| crystal | symmetry | case | method | remark | result |
|---|---|---|---|---|---|
| SnAgY₂ | P4/mmm | - | rMS-RPBEl | - | electronic DOS in a window of about ±0.4 eV centered on the Fermi energy 0.758 states/eV per atom |
| Ta₂HfSi₂ | P4/mbm | neutral vacancy on the Hf sublattice, cell size N_atoms = 30 | HSE06 | - | electronic DOS in a window of about ±0.4 eV centered on the Fermi energy 0.268 states/eV per atom |
| Zn₃AuSr₄ | Pmm2 | - | PBEsol | - | electronic DOS in a window of about ±0.4 eV centered on the Fermi energy 0.787 states/eV per atom |
| Cu₃Ti₃S₈ | R3̄m | - | LDA | - | electronic DOS in a window of about ±0.4 eV centered on the Fermi energy 0.408 states/eV per atom |
| Al₂Ti | I4₁/amd | - | M06-SX | - | electronic DOS in a window of about ±0.4 eV centered on the Fermi energy 0.274 states/eV per atom |
| Pb₄NaB₃N₆ | Im3̄m | - | WC | - | electronic DOS in a window of about ±0.4 eV centered on the Fermi energy 0.125 states/eV per atom |
| GaAg₂Ba₄ | R3̄m | neutral vacancy on the Ga sublattice, cell size N_atoms = 28 | HSE12 | - | electronic DOS in a window of about ±0.4 eV centered on the Fermi energy 0.579 states/eV per atom |
| Ir₇Mo | Fm3̄m | neutral vacancy on the Ir sublattice (next to 10 Ir and 2 Mo), cell size N_atoms = 32 | rMS-RPBEl | - | electronic DOS in a window of about ±0.4 eV centered on the Fermi energy 0.808 states/eV per atom |
| BiFeO₄ | Cmmm | neutral vacancy on the O sublattice (4-fold site), cell size N_atoms = 24 | r2SCAN | - | electronic DOS in a window of about ±0.4 eV centered on the Fermi energy 0.098 states/eV per atom; spin polarisation of the electronic states near the Fermi level 5.45 %; largest local spin magnetic moment μ_spin 4.025 μB |
| AlSc₂Y | P4/mmm | - | r2SCAN+rVV10 | - | electronic DOS in a window of about ±0.4 eV centered on the Fermi energy 1.176 states/eV per atom |
| Sn₄AuPd₆Cu | P3̄m1 | - | r2SCAN+SOC | - | electronic DOS in a window of about ±0.4 eV centered on the Fermi energy 0.342 states/eV per atom |
| IrCr₃Hf₂ | P6₃/mmc | - | r2SCAN | - | electronic DOS in a window of about ±0.4 eV centered on the Fermi energy 0.879 states/eV per atom |
| Ga₄CoIr₃Y₂ | P4̄m2 | neutral vacancy on the Ir sublattice (4-fold site), cell size N_atoms = 30 | r2SCAN | - | electronic DOS in a window of about ±0.4 eV centered on the Fermi energy 0.542 states/eV per atom |
| W₇Ta | R3̄m | neutral vacancy on the W sublattice (site 3 of 3), cell size N_atoms = 32 | PBEsol | - | electronic DOS in a window of about ±0.4 eV centered on the Fermi energy 0.488 states/eV per atom |
| Ir8Mg5CdSi2 | Amm2 | - | LDA | - | electronic DOS in a window of about ±0.4 eV centered on the Fermi energy 0.418 states/eV per atom |
| Zn₄Pd₄La₃ | C2/m | Ga substitutional on Zn, 1 in every 12 substituted | r2SCAN+D3(BJ)-ATM | - | electronic DOS in a window of about ±0.4 eV centered on the Fermi energy 0.520 states/eV per atom |
| ZnAgPd₂ | P4/mmm | neutral vacancy on the Ag sublattice, cell size N_atoms = 32 | optB86b-vdW | - | electronic DOS in a window of about ±0.4 eV centered on the Fermi energy 0.265 states/eV per atom |
| CsMnAs | P4/nmm | Li substituting for Mn, 1 in 8 | r2SCAN | doubtful: the cell's symmetry or starting geometry may have kept it from a lower structure | electronic DOS in a window of about ±0.4 eV centered on the Fermi energy 0.403 states/eV per atom; spin polarisation of the electronic states near the Fermi level 24.95 %; total spin moment per cell 3.927 μB |
| Ca2PtAu | Fm-3m | neutral N interstitial, 32-atom cell | r2SCAN+D3(BJ)-ATM | - | electronic DOS in a window of about ±0.4 eV centered on the Fermi energy 0.396 states/eV per atom |
| GaZn₂Ti₃ | C2/m | - | PBEsol | - | electronic DOS in a window of about ±0.4 eV centered on the Fermi energy 0.889 states/eV per atom |
| Ni₂LaMgP₂ | P3̄m1 | - | r2SCAN+SOC | - | electronic DOS in a window of about ±0.4 eV centered on the Fermi energy 0.438 states/eV per atom |
| potarite (HgPd) | P4/mmm | Au substitutional on Pd, doped with 25% gold | r2SCAN | - | electronic DOS in a window of about ±0.4 eV centered on the Fermi energy 0.330 states/eV per atom |
| CrPbCs₂Cl₆ | I4/m | Ag substitutional on Pb, 1 in every 4 substituted | r2SCAN | - | electronic DOS in a window of about ±0.4 eV centered on the Fermi energy 0.176 states/eV per atom; spin polarisation of the electronic states near the Fermi level 100 %; total spin moment per cell 15 μB; largest local spin magnetic moment μ_spin 3.566 μB |
| Ti₂CSi | P6₃/mmc | - | HSE06 | - | electronic DOS in a window of about ±0.4 eV centered on the Fermi energy 0.301 states/eV per atom |